Computed values

Compound  Case  Theory  Remark  Result
bare Mo(110)  reaction MoCl5 → MoCl4* + Cl* at a full inhibitor layer of methanesulfonic acid (bound by MeSO3H → CH3SO3* + ½ H2; 5.9 per nm²), less one molecule per cell,, 1.54 nm² cell  r2SCAN+rVV10  not checked against measurements; the reference layer relaxed to a lower form  reaction energy to the adsorbed products, relative to the separated reactants -1.57 eV
surface reaction CHCCHCCHCO_ads → CHCCHCCH_ads + CO_ads over Ru(0001)  -  rev-vdW-DF2  not checked against measurements  ΔE of reaction with adsorbates at infinite separation -0.19 eV